Simulation summary

Within r2SCAN+rVV10, Fe2SeS3 (space group P21) is found to have a density of 5.78 g/cm³, an energy above competing phases of 37 meV/atom and a cohesive energy of 4.11 eV/atom.
SrGaGe (space group P63/mmc) was studied in DFT (r2SCAN), where its density equals 5.11 g/cm³, its cohesive energy equals 3.47 eV/atom and its states at Fermi level equals 0.33 per eV per atom.